Simulation summary

Q: What does HISS give for Sc₂RhCu (space group Fm3̄m)?
A: The incompressibility is 121 GPa.

Q: What does SevenNet-l3i5 (machine-learned potential) give for Sc₃SnN₂ (space group P6₃/mmc)?
A: The incompressibility is 131 GPa.

Q: What does PET-MAD-S 1.6 (machine-learned potential) give for Sr₄BaS₅ (space group I4/m)?
A: The incompressibility is 51 GPa.

Task: estimate the MACE-MPA-0 (machine-learned potential) result for Ni5CoPd3Pt (space group Pmm2).
Answer: incompressibility 191 GPa

Q: What does DFT (PBEsol) give for BaBiAsO₆ (space group P312)?
A: The incompressibility is 91 GPa.

Q: What does HSE06 hybrid DFT give for Pt₃Se₂ (space group R32)?
A: The incompressibility is 129 GPa.

Task: estimate the SevenNet-0 (machine-learned potential) result for plutonium monosulfide (PuS) (space group Pm3̄m).
Answer: incompressibility 94 GPa
As measured, PuS (Fm-3m) has a bulk modulus of 119 GPa.

Task: estimate the PET-OMat-S (machine-learned potential) result for Zr₈Fe₂InGa₅ (space group I4/mmm) (remark: doubtful: it relaxed to a cell whose proportions differ from the given one's by over 8%).
Answer: incompressibility 102 GPa

Task: estimate the PET-OMAD-S (machine-learned potential) result for MgCd₆S₃Se₄ (space group R3m).
Answer: incompressibility 72 GPa

Task: estimate the DFT (PBEsol) result for InGaAl₅As₇ (space group R3m).
Answer: incompressibility 69 GPa

Task: estimate the SOGGA result for Cs₂MgPb (space group Cmcm).
Answer: incompressibility 11 GPa

Task: estimate the MACE-MPA-0 (machine-learned potential) result for BaAgBi (space group P63/mmc).
Answer: incompressibility 29 GPa

Task: estimate the DFT (PBEsol) result for Ta₂Mn₄GeSi (space group P4/mmm) (same cell size and shape as V₂Mn₄GeSi).
Answer: incompressibility 385 GPa

Q: What does PET-OMat-S (machine-learned potential) give for NaLi2AcBi2 (space group P-3m1)?
A: The incompressibility is 32 GPa.

Task: estimate the PET-OMAD-S (machine-learned potential) result for LaInCdTeSe2 (space group Pm).
Answer: incompressibility 19 GPa

Task: estimate the DFT (PBEsol) result for Ba₂AuN (space group R3m).
Answer: incompressibility 42 GPa

Task: estimate the r2SCAN meta-GGA result for CuIn₂BiSe₂ (space group I4̄m2).
Answer: incompressibility 49 GPa

Q: What does PET-OMat-S (machine-learned potential) give for Cr4NbGa3 (space group I4/mmm)?
A: The incompressibility is 139 GPa.

Q: What does MACE-MPA-0 (machine-learned potential) give for Sc₂TiPd (space group P4/mmm)?
A: The incompressibility is 80 GPa.

Task: estimate the PET-OMat-S (machine-learned potential) result for TaNb3N4 (space group C2/c).
Answer: incompressibility 330 GPa

Task: estimate the HSE06 hybrid DFT result for TiTa2NiSi4 (space group Pmm2).
Answer: incompressibility 163 GPa

Q: What does EAM (force field) give for Ta8Pt (space group I4/mmm)?
A: The incompressibility is 191 GPa.

Q: What does r2SCAN meta-GGA give for Sc₂AlSi₂ (space group Immm)?
A: The incompressibility is 106 GPa.

Task: estimate the r2SCAN meta-GGA result for Y₃FeIn (space group Pm3̄m).
Answer: incompressibility 54 GPa

Q: What does PET-OMat-S (machine-learned potential) give for Cr₆InSi (space group Pm3̄)?
A: The incompressibility is 182 GPa.

Q: What does r2SCAN meta-GGA give for Sr₂PbSb₂ (space group Cmc2₁)?
A: The incompressibility is 32 GPa.

Task: estimate the r2SCAN meta-GGA result for HfTaV₂Ge₂ (space group P4mm).
Answer: incompressibility 185 GPa

Task: estimate the DFT (PBEsol) result for MnCoB₂ (space group Pmc2₁) (under 6 GPa).
Answer: incompressibility 326 GPa

Task: estimate the PET-OMat-S (machine-learned potential) result for MgTaCo₂ (space group Fm3̄m) (same cell size and shape as MgZrCo₂).
Answer: incompressibility 115 GPa

Q: What does PET-OMat-S (machine-learned potential) give for Ag₂Li₂TiS₄ (space group I4̄2m)?
A: The incompressibility is 39 GPa.

Q: What does MACE-MPA-0 (machine-learned potential) give for Ba₂MnZnO₂SeS (space group P3m1)?
A: The incompressibility is 51 GPa.

Q: What does EAM (force field) give for Fe₅Pt₄Ni (space group Pmmm)?
A: The incompressibility is 189 GPa.